Calculated properties

According to r2SCAN meta-GGA, a Si dangling-bond defect with one Si–O and two Si–Si back bonds near the interface of the HfO2/nitrided SiO2 bilayer on (001)-oriented Si (0.4 Å into the Si from interface 4, the lower (001) face of Si against SiO2, Fermi level at the VBM of Si, against H2 molecules) (remark: one site in one model; not checked against measurements) has a formation energy in charge state +1, referenced to the H-passivated site of 1.36 eV, a formation energy in charge state 0, referenced to the H-passivated site of 1.33 eV and a formation energy in charge state -1, referenced to the H-passivated site of 2.17 eV.

According to HISS, a Si dangling bond (backed by three Si, a centre of the Pb family) near the interface of SiO2/Si(111) (depth 0.9 Å in Si at interface 2, EF at the Si valence-band maximum, relative to isolated H2 molecules) (remark: one site in one model; not checked against measurements) has a formation energy in charge state +1, referenced to the H-passivated site of 1.06 eV, a formation energy in charge state 0, referenced to the H-passivated site of 1.25 eV and a formation energy in charge state -1, referenced to the H-passivated site of 2.52 eV.